Compound  Case  Theory  Remark  Isotropic ²⁹Si hyperfine parameter A_iso [MHz]  ²⁹Si anisotropic hyperfine parameter b (with A∥ = a + 2b) [MHz]
4H-SiC  pair made of a boron atom occupying a carbon lattice site and a vanadium atom occupying a silicon lattice site, 4H polytype, charge -1, spin 1/2, on the quasi-cubic site of C and the quasi-cubic site of Si, about Cs symmetry, nucleus: Si with 4 C at 1.86 to 1.89 Å, 3.11 Å from the atom with the most spin, mean of 2 alike  DD-PBE0 on HSE06 geometries  a mean over unlike nuclei or directions; sensitive to the k-mesh; the isotropic part lacks core polarization  -35.0  -1.57
Si  pair made of substitutional platinum and substitutional sulfur (Pt_Si–S_Si), charge 0, spin 1, about C3v symmetry, nucleus: Si with 4 Si at 2.35 to 2.36 Å, 6.05 Å from the atom with the most spin, mean of 3 alike  DFT-HSE06  the ground state is unsure; sensitive to the k-mesh; rough, as it's sensitive to the k-mesh; the isotropic part lacks core polarization  -5.15  -0.88